freestanding Hf0.5Zr0.5O2 membrane with (010) faces and 6 cation layers, derived from the monoclinic P21/c polymorph, alternating Hf/Zr layers, coverage of 1 HCl per 27 Å² surface cell on each side; r2SCAN+rVV10 (remark: not checked against measurements; sensitive to the arrangement of H); mean cation Bader charge in cation layer 1 (counted from the face with the higher vacuum level): 2.61 e; mean cation Bader charge in cation layer 2 (counted from the face with the higher vacuum level): 2.66 e; mean cation Bader charge in cation layer 3 (counted from the face with the higher vacuum level): 2.66 e; mean cation Bader charge in cation layer 4 (counted from the face with the higher vacuum level): 2.66 e; mean cation Bader charge in cation layer 5 (counted from the face with the higher vacuum level): 2.66 e; mean cation Bader charge in cation layer 6 (counted from the face with the higher vacuum level): 2.61 e
polar o-phase (Pca21) HfO2 (111) film with 5 layers of metal ions and vacuum on both sides, polarization along c, H2O adsorbed on both sides, 4 per side per 45 Å² surface cell; r2SCAN+rVV10 (remark: not checked against measurements); mean cation Bader charge in cation layer 1 (counted from the polarization's positive face): 2.66 e; mean cation Bader charge in cation layer 2 (counted from the polarization's positive face): 2.66 e; mean cation Bader charge in cation layer 3 (counted from the polarization's positive face): 2.66 e; mean cation Bader charge in cation layer 4 (counted from the polarization's positive face): 2.67 e; mean cation Bader charge in cation layer 5 (counted from the polarization's positive face): 2.67 e
polar o-phase (Pca21) ZrO2 (011) film with 8 layers of metal ions and vacuum on both sides, polar c axis, +3% in-plane biaxial strain, unpassivated, face labels refer to the polarization before relaxation; r2SCAN+rVV10 (remark: not checked against measurements; the film left that phase as it relaxed, and what it became depends on the search); mean cation Bader charge in cation layer 1 (counted from the polarization's positive face): 2.62 e; mean cation Bader charge in cation layer 2 (counted from the polarization's positive face): 2.64 e; mean cation Bader charge in cation layer 3 (counted from the polarization's positive face): 2.66 e; mean cation Bader charge in cation layer 4 (counted from the polarization's positive face): 2.66 e; mean cation Bader charge in cation layer 5 (counted from the polarization's positive face): 2.66 e; mean cation Bader charge in cation layer 6 (counted from the polarization's positive face): 2.66 e